DFT results

r2SCAN+rVV10 gives a short-circuited RhAl(110)/ZrO2(001)/RhAl(110) capacitor with a ferroelectric Pca2_1 film (8 cation planes thick, CsCl-type RhAl strained to fit the film, abrupt single-domain model, polarization counted from cubic fluorite, polarized from bottom to top, with one O moved from the film's outermost layer into the electrode at the bottom interface, one per 80 Å², neutral cell) (remark: not checked against measurements; the moved atom left the layer that it was put in) an electrons transferred from defect to bottom-electrode atoms (Bader) of -0.45, a defect-induced change in total Bader electron population of the top electrode's host atoms of 0.09, a Bader charge of the displaced O of -1.56 e and a penetration depth of the moved O into the electrode, measured from its first metal plane of 0.35 Å.
r2SCAN+rVV10 predicts that a shorted metal-ferroelectric-metal structure of Pca2_1 Hf0.5Zr0.5O2(001) with Ti(0001) as top and bottom electrodes (8 cation planes thick, ordered alloy, hcp Ti strained to fit the film, abrupt single-domain model, polarization counted from cubic fluorite, polarized from bottom to top, with one O moved from the film's outermost layer into the electrode at the top interface, one per 79 Å², neutral cell) (remark: not checked against measurements; the film became distorted at an interface) has an electrons transferred from defect to bottom-electrode atoms (Bader) of -0.02, a defect-induced change in total Bader electron population of the top electrode's host atoms of -1.50, a Bader charge of the displaced O of -1.49 e and a penetration depth of the moved O into the electrode, measured from its first metal plane of 1.10 Å.